Simulation summary

According to HISS + transition-state theory with a kT/h prefactor, a Si dangling bond backed by two Si and one Ge near the SiO2/Si0.75Ge0.25(110) interface, with the Si0.75Ge0.25 strained to Si (0.8 Å into the Si0.75Ge0.25 from interface 2, total charge +1, reaction: Si-H + H on an anion → bare Si + H2) (remark: one path at one site in one model; the H2 is bound to the site; the reactants have a lower arrangement; the same calculation in HSE06 missed its lab check) has a decadic logarithm of the forward rate constant in 1/s, corrected for zero-point energy, at 125 °C of 6.4 and a decadic logarithm of the forward rate constant in 1/s, corrected for zero-point energy, at 400 °C of 9.3.